Simulation summary

With PBEsol on r2SCAN+rVV10 geometries, we obtain for Sc-doped, O-deficient anatase TiO$_{2}$ (2 Sc_Ti + 1 V_O in 24 f.u.) (zero-stress geometry, most favorable configuration found, SG Pmm2, directions from the ideal anatase cell, a ≤ b) (remark: not checked against measurements) a mean Born effective charge Z*$_{aa}$ of O of -3.21 e, a mean Born effective charge Z*$_{bb}$ of O of -3.04 e and an average dynamical effective charge of oxygen in the c direction of -2.79 e.

With PBEsol on r2SCAN+rVV10 geometries, we obtain for perovskite-type SmScO$_{3}$ (Pnma, cell relaxed at zero pressure, pseudocubic frame with a ≤ b ≤ c) (remark: not checked against measurements) a mean Born effective charge Z*$_{aa}$ of O of -2.52 e, a mean Born effective charge Z*$_{bb}$ of O of -2.72 e and an average dynamical effective charge of oxygen in the c direction of -2.72 e.

With PBEsol on r2SCAN+rVV10 geometries, we obtain for perovskite BiAlO3 (stress-free, space group R3c, pseudocubic axes a ≤ b ≤ c) (remark: not checked against measurements) a mean Born effective charge Z*$_{aa}$ of O of -2.66 e, a mean Born effective charge Z*$_{bb}$ of O of -2.66 e and an average dynamical effective charge of oxygen in the c direction of -2.66 e.

Calculations on a (001) superlattice of rutile TiO2 and SiO2 (1 and 3 cation planes in turn, stress-free, space group Cmmm, the ideal rutile cell's axes a ≤ b) with PBEsol on r2SCAN+rVV10 geometries (remark: not checked against measurements) yield a mean Born effective charge Z*$_{aa}$ of O of -2.18 e, a mean Born effective charge Z*$_{bb}$ of O of -2.18 e and an average dynamical effective charge of oxygen in the c direction of -2.43 e.